r2SCAN run on CoMoRu6 (space group Cmm2, #35), +0.8% strain applied along the [010] axis finished: maximum first-shell bond length around ruthenium = 2.773 Å, strain averaged over the two transverse directions = -0.203 %